Simulation summary

PBE predicts that neutral antisite Mo on the Te sublattice (MoTe) (site 1 of 2) in a sheet of molybdenum ditelluride (MoTe2) (36-atom cell) has a N(E) within ~0.4 eV of E_F of 0.334 states/eV per atom. PBEsol predicts that the neutral Pt vacancy (VPt) in MnP-type platinum silicide (32-atom cell) has a N(E) within ~0.4 eV of E_F of 0.247 states/eV per atom. PBE predicts that BaSrCoNiO5 in Pmmm has a N(E) within ~0.4 eV of E_F of 0.716 states/eV per atom, a DOS spin polarization near E_F of -76.72 % and a max. atomic spin moment m_s of 2.391 Bohr magnetons. PBE gives substitutional In on the Si site (InSi) (10-fold site) in CoNiSi4 in R-3m, No. 166 (1 in 16) a N(E) within ~0.4 eV of E_F of 0.250 states/eV per atom. PBE+D3 predicts that the neutral Hg vacancy (VHg) in LiHg in R-3m, No. 166 (32-atom cell) has a N(E) within ~0.4 eV of E_F of 0.333 states/eV per atom. PBEsol gives silicon carbide (SiC) in P6_3/mmc, No. 194 a N(E) within ~0.4 eV of E_F of 0.098 states/eV per atom. PBE predicts that Mn2AlAs in P21 (remark: doubtful: the average over energy may be far from the value at the Fermi level itself, and can even change the other way) has a N(E) within ~0.4 eV of E_F of 0.670 states/eV per atom and a DOS spin polarization near E_F of -17.09 %. r²SCAN predicts that W4Mo in C2/m, No. 12 has a N(E) within ~0.4 eV of E_F of 0.464 states/eV per atom. AM05 gives indium monosulfide (InS) in Fm-3m, No. 225 a N(E) within ~0.4 eV of E_F of 0.451 states/eV per atom. r²SCAN gives the neutral Zr vacancy (VZr) in Hf3ZrC2N2 in I4/mmm, No. 139 (32-atom cell) a N(E) within ~0.4 eV of E_F of 0.169 states/eV per atom. PBE gives PbSiGe2 in P-4m2 a N(E) within ~0.4 eV of E_F of 0.144 states/eV per atom. r²SCAN predicts that AgTaS3 in Cmcm, No. 63 has a N(E) within ~0.4 eV of E_F of 0.036 states/eV per atom. PBEsol predicts that CoPtAl2 in P4/mmm, No. 123 has a N(E) within ~0.4 eV of E_F of 0.421 states/eV per atom, a DOS spin polarization near E_F of 2.69 % and a max. atomic spin moment m_s of 0.740 Bohr magnetons. rev-vdW-DF2 gives neutral antisite W on the Se sublattice (WSe) (site 1 of 4) in TaW2MoSe8 in Pmm2, No. 25 (24-atom cell) a N(E) within ~0.4 eV of E_F of 0.104 states/eV per atom. PBE gives a neutral native Sn interstitial (Sn_i) in zinc tin nitride (ZnSnN2) in P-6m2, No. 187 (32-atom cell) a N(E) within ~0.4 eV of E_F of 0.088 states/eV per atom. PBEsol predicts that CaAu2Cd in Fm-3m, No. 225 has a N(E) within ~0.4 eV of E_F of 0.360 states/eV per atom.